| formula | space group | system | functional | remark | result |
|---|---|---|---|---|---|
| Al$_{6}$Fe$_{5}$ | C2/m | - | DFT-r2SCAN | doubtful: it relaxed to a cell whose proportions differ from the given one's by over 8% | DOS near E$_{F}$ (about ±0.4 eV) 0.467 states/eV per atom; spin polarization near the Fermi level -29.15 %; max. atomic spin moment m$_{s}$ 2.389 μB |
| AgAuCu$_{4}$Sn$_{2}$ | Amm2 | neutral Sn$_{Cu}$ (site 1 of 2), 32-atom simulation cell | DFT-PBEsol | - | DOS near E$_{F}$ (about ±0.4 eV) 0.270 states/eV per atom |